Relaxed structures from a DFT study of Ti on In's site at the In core of the 30° Shockley partial in InP (F-43m)

They can include metastable forms and reference structures, such as a clean host or a free molecule. Learned potentials proposed many of the starting structures, and made any amorphous part.

The defect in the dipole's cell (In287P288Ti, charge +2, net moment 1 μB), relaxed in r2SCAN:
576
Lattice="22.3452 -20.4671 0.9988 21.172 20.4671 -0.9253 0 0 16.707" pbc="T T T"
P 13.005 9.788 -0.403
P 27.509 9.781 -0.251
In 15.431 10.634 -0.278
In 29.903 10.641 -0.337
P 15.462 13.201 -0.258
P 17.894 6.389 -0.225
P 25.137 6.376 -0.189
In 20.311 7.229 -0.188
In 27.532 7.233 -0.244
P 20.282 9.784 -0.206
In 22.694 10.63 -0.2
P 22.697 13.186 -0.163
In 17.889 14.042 -0.178
In 25.102 14.037 -0.197
In 25.215 3.825 -0.124
P 17.959 16.603 -0.089
P 25.128 16.591 -0.116
In 20.386 17.47 -0.064
In 15.86 0.443 0.037
In 22.939 0.413 0.031
P 13.523 -0.48 0.141
In 28.002 -2.977 0.248
In 13.549 -3.034 0.293
P 30.526 -7.234 0.396
P 32.971 -3.751 0.38
In 11.176 -6.566 0.484
In 32.945 -6.34 0.49
P 11.227 -4.052 0.494
P 8.739 -7.288 0.622
In 6.346 -3.009 0.739
In 35.405 -2.924 0.837
P 6.39 -0.446 0.872
In 4.057 0.467 0.991
P 42.938 -0.436 1.086
In 40.544 0.427 1.145
P 35.586 -0.372 1.241
P 4.404 3.002 1.243
In 6.858 3.831 1.305
P 6.92 6.387 1.421
In 35.911 3.915 1.472
P 9.974 -0.639 1.632
P 33.43 3.208 1.602
P 35.967 6.451 1.557
In 9.358 7.201 1.618
P 11.892 2.921 1.718
In 31.134 7.27 1.721
P 31.136 9.811 1.723
In 11.793 10.665 1.666
In 14.303 3.826 1.846
P 14.243 6.383 1.765
P 28.752 6.389 1.836
P 16.651 9.791 1.821
In 26.305 10.631 1.846
In 28.819 3.841 1.922
P 21.523 6.377 1.908
In 16.666 7.231 1.852
In 23.93 7.227 1.902
P 23.901 9.781 1.886
In 19.071 10.634 1.88
P 19.089 13.194 1.914
P 26.304 13.184 1.877
In 21.504 14.046 1.933
P 31.278 -0.45 2.008
P 19.188 2.976 1.957
P 26.437 2.966 1.961
In 21.599 3.823 1.976
P 21.562 16.604 2.022
In 23.974 17.469 1.997
P 24.178 -0.442 2.117
In 12.244 0.41 2.143
In 19.35 0.427 2.139
In 26.572 0.412 2.09
In 21.932 -16.617 2.243
P 16.95 -0.426 2.187
P 19.516 -17.482 2.287
P 22.002 -14.06 2.33
In 24.421 -13.21 2.338
In 21.995 -6.391 2.34
P 21.929 -3.836 2.265
In 17.103 -2.979 2.3
In 24.341 -2.994 2.276
In 33.502 0.705 2.324
In 17.209 -13.18 2.391
P 24.443 -10.651 2.371
P 17.2 -10.633 2.423
In 19.612 -9.788 2.373
In 26.865 -9.81 2.417
P 19.583 -7.235 2.357
P 26.855 -7.248 2.387
In 14.752 -6.403 2.446
P 14.709 -3.848 2.407
P 29.233 -3.839 2.366
In 31.651 -2.967 2.404
In 29.276 -6.403 2.464
In 9.962 -3.103 2.477
P 31.726 -10.689 2.563
In 12.375 -9.819 2.566
P 12.356 -7.273 2.606
P 34.162 -7.223 2.603
In 7.532 -6.438 2.718
In 36.594 -6.398 2.819
P 7.56 -3.889 2.777
In 7.822 0.428 2.803
P 36.652 -3.831 2.903
In 39.103 -3.009 3.006
P 2.961 -0.438 3.095
In 0.572 0.436 3.149
P 39.352 -0.455 3.22
In 36.969 0.38 3.31
P 8.133 2.927 3.377
P 37.052 2.967 3.532
In 10.592 3.723 3.746
P 10.583 6.307 3.729
In 34.781 7.288 3.667
In 32.34 4.012 3.836
P 32.352 6.527 3.808
In 12.999 7.21 3.836
P 13.004 9.786 3.774
In 29.928 10.646 3.831
In 27.547 7.243 3.934
P 27.525 9.793 3.922
In 15.428 10.637 3.899
P 15.452 13.204 3.919
P 15.528 2.971 3.971
P 30.029 2.959 3.983
In 17.954 3.82 4.029
In 25.224 3.825 4.05
P 17.886 6.377 3.952
P 25.151 6.378 3.986
In 20.304 7.225 3.99
P 20.284 9.782 3.969
In 22.696 10.636 3.977
P 22.712 13.195 4.011
In 17.879 14.041 4.004
In 25.121 14.054 3.979
In 30.112 0.379 4.131
P 22.826 2.971 4.07
P 17.94 16.601 4.1
P 25.188 16.614 4.058
In 20.363 17.464 4.119
P 27.732 -0.459 4.213
P 20.591 -0.434 4.214
In 15.661 0.426 4.237
In 22.985 0.42 4.202
P 23.121 -17.475 4.328
In 25.547 -16.613 4.337
In 20.722 -2.986 4.349
In 18.293 -16.621 4.372
P 25.625 -14.057 4.431
In 20.797 -13.206 4.423
P 23.206 -7.244 4.436
In 18.381 -6.388 4.449
P 25.562 -3.85 4.383
P 18.321 -3.836 4.381
In 27.977 -3.006 4.428
P 13.222 -0.435 4.369
P 18.383 -14.062 4.465
In 28.051 -13.213 4.5
P 20.81 -10.648 4.459
P 28.088 -10.649 4.517
In 16.007 -9.788 4.525
In 23.226 -9.801 4.455
P 15.977 -7.241 4.517
In 25.625 -6.407 4.465
P 32.986 -3.738 4.547
In 13.476 -2.985 4.474
P 13.605 -10.645 4.621
In 30.516 -9.805 4.631
P 30.53 -7.228 4.57
In 11.114 -6.359 4.669
In 32.948 -6.329 4.662
P 11.058 -3.77 4.687
P 8.737 -7.269 4.793
In 6.432 -3 4.906
In 35.448 -2.98 5.005
P 6.73 -0.441 4.995
In 4.285 0.427 5.132
In 33.586 0.689 5.154
P 42.871 -0.442 5.283
P 35.817 -0.465 5.442
In 40.486 0.431 5.353
P 4.439 2.981 5.408
In 6.88 3.814 5.462
P 6.93 6.377 5.583
In 35.959 3.922 5.658
P 35.984 6.46 5.737
In 9.362 7.201 5.786
In 11.792 10.666 5.841
P 11.842 2.887 5.926
P 33.569 3.13 5.87
P 14.23 6.36 5.946
In 31.135 7.306 5.92
P 31.133 9.842 5.918
In 14.275 3.795 6.035
P 28.759 6.392 6.012
In 16.656 7.218 6.027
P 16.647 9.78 5.995
In 26.307 10.625 6.019
P 19.195 2.978 6.13
P 26.425 2.967 6.147
In 21.604 3.824 6.148
In 28.809 3.838 6.053
P 21.526 6.377 6.082
In 23.933 7.224 6.073
P 23.902 9.778 6.061
In 19.069 10.626 6.055
P 19.092 13.187 6.086
P 26.299 13.176 6.058
In 21.508 14.044 6.105
P 31.483 -0.382 6.199
P 21.57 16.603 6.187
In 23.982 17.478 6.155
P 16.971 -0.433 6.283
P 24.166 -0.444 6.317
In 19.364 0.428 6.272
In 26.555 0.414 6.296
In 21.911 -16.613 6.416
P 19.49 -17.476 6.451
P 21.996 -14.057 6.506
In 24.414 -13.2 6.516
P 24.444 -10.642 6.546
P 19.584 -7.231 6.542
In 21.996 -6.391 6.522
P 14.711 -3.852 6.534
P 21.928 -3.836 6.452
P 29.26 -3.82 6.536
In 17.104 -2.984 6.455
In 24.339 -2.996 6.458
In 17.218 -13.173 6.569
P 17.207 -10.625 6.609
In 19.617 -9.784 6.554
In 26.867 -9.801 6.597
P 26.865 -7.238 6.564
In 14.76 -6.404 6.604
In 29.288 -6.388 6.638
In 31.678 -2.92 6.571
In 12.103 0.403 6.564
P 31.726 -10.689 6.737
In 12.377 -9.813 6.702
P 12.361 -7.27 6.697
P 34.159 -7.222 6.778
In 7.529 -6.456 6.903
In 9.927 -3.102 6.916
In 36.593 -6.409 7.009
P 7.529 -3.91 6.995
P 36.645 -3.844 7.109
In 39.087 -2.998 7.195
P 2.996 -0.427 7.186
In 7.678 0.444 7.229
In 0.602 0.437 7.27
P 39.301 -0.442 7.446
In 36.923 0.467 7.551
P 8.088 2.963 7.578
P 9.931 -0.629 7.74
P 37.097 3.016 7.738
In 34.769 7.304 7.834
In 10.559 3.742 7.942
P 10.573 6.321 7.907
P 13.004 9.788 7.948
In 32.359 3.923 7.97
P 32.364 6.466 7.979
In 12.995 7.213 8.012
In 29.906 10.647 8.018
P 15.56 2.978 8.145
P 17.895 6.39 8.128
In 27.542 7.228 8.106
P 20.284 9.783 8.147
P 27.514 9.778 8.101
In 15.432 10.628 8.076
P 15.464 13.194 8.098
In 30.205 0.461 8.243
P 30.01 3.003 8.153
In 17.973 3.839 8.202
In 25.212 3.823 8.228
P 25.143 6.375 8.165
In 20.313 7.228 8.165
In 22.697 10.629 8.153
P 22.699 13.185 8.189
In 17.89 14.039 8.177
In 25.105 14.036 8.155
P 25.129 16.59 8.237
P 22.814 2.967 8.251
P 17.962 16.6 8.266
In 20.388 17.469 8.292
P 20.538 -0.43 8.397
P 27.82 -0.438 8.371
In 15.861 0.445 8.389
In 22.94 0.415 8.383
P 23.124 -17.473 8.49
In 25.553 -16.616 8.494
In 20.703 -2.982 8.526
P 13.523 -0.477 8.494
In 18.337 -16.608 8.568
P 18.396 -14.052 8.645
P 25.627 -14.059 8.596
In 20.807 -13.198 8.605
P 20.821 -10.642 8.637
In 23.235 -9.795 8.635
P 23.217 -7.238 8.613
In 18.367 -6.383 8.627
In 25.635 -6.397 8.64
P 18.297 -3.828 8.56
P 25.581 -3.838 8.558
In 13.55 -3.031 8.647
In 27.998 -2.991 8.594
In 28.058 -13.226 8.667
P 28.088 -10.659 8.692
In 15.992 -9.781 8.701
P 15.958 -7.229 8.699
P 30.525 -7.233 8.748
P 32.967 -3.748 8.727
P 13.579 -10.615 8.798
In 30.514 -9.811 8.806
In 11.178 -6.562 8.837
In 32.944 -6.339 8.839
P 11.228 -4.049 8.848
P 8.74 -7.283 8.976
In 6.348 -3.012 9.092
In 35.409 -2.968 9.186
P 6.391 -0.448 9.225
In 4.058 0.467 9.344
P 42.951 -0.439 9.447
In 40.562 0.428 9.507
P 35.65 -0.415 9.608
P 4.402 3.002 9.593
In 6.856 3.831 9.657
P 6.918 6.387 9.774
In 35.966 3.923 9.851
P 35.979 6.46 9.903
P 9.974 -0.639 9.984
In 9.358 7.2 9.971
In 11.793 10.662 10.019
P 11.892 2.921 10.071
P 33.549 3.166 10.093
P 14.243 6.383 10.118
In 31.14 7.298 10.067
P 31.135 9.836 10.091
In 14.303 3.826 10.199
In 28.809 3.843 10.247
P 28.762 6.395 10.19
In 16.667 7.229 10.206
P 16.651 9.789 10.176
P 23.905 9.78 10.24
In 19.072 10.632 10.233
In 26.309 10.63 10.197
P 26.306 13.183 10.23
P 19.192 2.979 10.313
P 26.427 2.969 10.322
In 21.604 3.824 10.334
P 21.526 6.378 10.262
In 23.933 7.226 10.254
P 19.091 13.191 10.268
In 21.506 14.044 10.286
P 31.311 -0.452 10.412
In 26.572 0.416 10.432
P 21.565 16.602 10.376
In 23.977 17.468 10.351
P 16.949 -0.423 10.54
P 24.179 -0.442 10.469
In 12.244 0.41 10.497
In 19.349 0.43 10.491
In 33.542 0.683 10.48
P 19.522 -17.48 10.641
In 21.936 -16.616 10.597
P 21.931 -3.834 10.619
In 24.342 -2.994 10.628
P 22.004 -14.059 10.685
In 17.217 -13.174 10.742
In 24.423 -13.209 10.692
P 24.445 -10.65 10.725
In 19.618 -9.784 10.726
P 19.586 -7.231 10.711
P 26.857 -7.246 10.741
In 21.998 -6.389 10.693
P 29.238 -3.837 10.718
In 17.104 -2.976 10.653
P 17.207 -10.627 10.776
In 26.866 -9.809 10.771
In 14.755 -6.396 10.8
In 29.279 -6.404 10.817
P 14.71 -3.843 10.762
In 9.963 -3.102 10.831
In 31.663 -2.988 10.769
P 31.724 -10.689 10.917
In 12.377 -9.807 10.917
P 12.359 -7.263 10.962
P 34.161 -7.224 10.954
In 7.535 -6.441 11.076
P 7.561 -3.89 11.132
In 36.596 -6.411 11.176
In 7.822 0.428 11.155
P 36.655 -3.842 11.261
In 39.106 -3.017 11.36
P 2.969 -0.44 11.451
In 0.582 0.436 11.508
P 39.36 -0.461 11.581
In 36.997 0.411 11.667
P 8.132 2.928 11.729
P 37.1 2.979 11.912
In 34.784 7.288 12.006
In 10.591 3.723 12.099
P 10.583 6.307 12.082
P 13.004 9.785 12.127
In 32.339 4.006 12.186
P 32.355 6.521 12.16
In 12.999 7.209 12.189
In 29.928 10.647 12.197
P 15.528 2.971 12.325
P 30.021 2.979 12.333
P 17.887 6.376 12.307
P 25.154 6.381 12.342
In 20.304 7.224 12.343
In 27.548 7.247 12.277
P 20.285 9.782 12.323
P 27.525 9.796 12.279
In 15.428 10.635 12.255
In 22.697 10.635 12.329
P 15.453 13.203 12.279
In 25.122 14.053 12.332
P 22.833 2.974 12.431
In 17.954 3.819 12.384
In 25.234 3.829 12.412
P 22.714 13.194 12.365
In 17.881 14.038 12.358
P 25.189 16.613 12.412
In 22.979 0.422 12.549
In 30.088 0.414 12.489
P 17.943 16.598 12.455
In 20.367 17.461 12.473
P 27.727 -0.459 12.56
P 20.588 -0.434 12.565
In 15.661 0.427 12.591
P 23.127 -17.474 12.682
In 18.337 -16.611 12.744
In 25.551 -16.613 12.69
P 18.321 -3.836 12.735
P 25.564 -3.847 12.736
In 20.723 -2.986 12.702
P 13.222 -0.435 12.723
P 18.391 -14.055 12.82
P 25.626 -14.056 12.785
In 20.805 -13.201 12.779
P 20.813 -10.644 12.814
In 23.23 -9.798 12.81
P 23.208 -7.241 12.79
In 18.381 -6.388 12.802
In 25.627 -6.405 12.818
In 13.476 -2.985 12.829
In 27.981 -3.006 12.78
In 28.052 -13.213 12.854
P 28.088 -10.649 12.872
In 16.008 -9.788 12.874
P 15.977 -7.241 12.871
P 30.527 -7.23 12.926
P 32.981 -3.753 12.911
P 13.605 -10.646 12.971
In 30.515 -9.807 12.986
In 11.114 -6.357 13.025
In 32.949 -6.346 13.019
P 11.058 -3.768 13.042
P 8.737 -7.268 13.157
In 6.434 -3 13.26
P 6.734 -0.441 13.35
In 35.436 -2.995 13.351
In 4.29 0.427 13.487
P 42.875 -0.444 13.637
In 40.493 0.433 13.711
In 33.53 0.691 13.677
P 35.771 -0.449 13.756
P 4.442 2.981 13.762
In 6.882 3.814 13.815
P 6.931 6.377 13.937
In 35.972 3.916 14.017
P 35.975 6.451 14.083
In 9.363 7.201 14.14
In 11.794 10.664 14.196
P 11.841 2.886 14.279
P 33.525 3.169 14.319
P 14.229 6.36 14.3
In 31.14 7.279 14.271
P 16.647 9.78 14.35
P 31.138 9.817 14.283
In 14.274 3.795 14.388
In 28.838 3.861 14.415
P 21.525 6.377 14.436
P 28.754 6.406 14.369
In 16.655 7.217 14.381
In 23.931 7.226 14.426
P 23.899 9.779 14.415
In 19.069 10.626 14.408
In 26.303 10.626 14.373
P 19.093 13.186 14.441
P 26.297 13.177 14.413
P 19.194 2.976 14.484
P 26.454 2.975 14.512
In 21.603 3.823 14.504
In 21.508 14.043 14.458
P 21.572 16.602 14.542
In 23.983 17.477 14.509
P 16.97 -0.436 14.637
P 31.42 -0.408 14.553
In 19.363 0.426 14.626
In 26.54 0.42 14.638
P 24.156 -0.441 14.664
P 19.513 -17.478 14.821
In 21.929 -16.611 14.777
P 21.928 -3.836 14.806
In 17.102 -2.987 14.809
In 24.339 -2.994 14.811
P 22 -14.055 14.862
In 17.217 -13.179 14.922
In 24.417 -13.198 14.871
P 24.445 -10.641 14.901
In 19.614 -9.787 14.908
P 19.581 -7.234 14.896
P 26.863 -7.237 14.918
In 21.994 -6.391 14.876
P 14.71 -3.857 14.888
P 29.253 -3.82 14.893
In 31.677 -2.955 14.943
In 12.103 0.403 14.918
P 17.201 -10.631 14.961
In 26.868 -9.801 14.952
In 14.758 -6.409 14.957
In 29.286 -6.391 14.996
P 31.727 -10.689 15.091
In 12.376 -9.82 15.051
P 12.359 -7.277 15.052
P 34.16 -7.224 15.136
In 7.526 -6.452 15.261
In 9.926 -3.102 15.271
In 36.59 -6.397 15.362
P 7.528 -3.907 15.351
P 36.636 -3.826 15.463
In 39.085 -3 15.546
P 2.998 -0.428 15.54
In 0.605 0.436 15.625
In 7.679 0.445 15.583
P 39.274 -0.44 15.783
In 36.892 0.463 15.917
P 8.089 2.964 15.933
P 9.931 -0.63 16.096
P 37.095 3.011 16.093
In 34.764 7.267 16.189
In 10.56 3.743 16.296
Ti 32.366 3.899 16.322
P 10.574 6.322 16.261
P 32.351 6.315 16.337
In 12.995 7.213 16.366
P 15.557 2.976 16.498
P 30.127 3.056 16.524
In 30.182 0.466 16.611
P 22.817 2.967 16.604
In 17.969 3.838 16.555
P 27.796 -0.418 16.71
P 20.537 -0.433 16.751
P 23.134 -17.475 16.85
In 18.339 -16.607 16.923
In 25.56 -16.616 16.85
P 18.293 -3.836 16.913
P 25.584 -3.829 16.912
In 20.7 -2.986 16.88
P 18.392 -14.052 17
P 25.629 -14.059 16.951
In 20.806 -13.198 16.959
In 28.06 -13.226 17.021
P 28.089 -10.659 17.046
P 20.819 -10.642 16.991
In 23.235 -9.794 16.989
P 23.218 -7.235 16.967
In 18.359 -6.392 16.981
In 25.636 -6.392 16.995
P 13.56 -10.649 17.149
In 15.979 -9.802 17.054
P 15.949 -7.246 17.052
In 30.515 -9.811 17.161
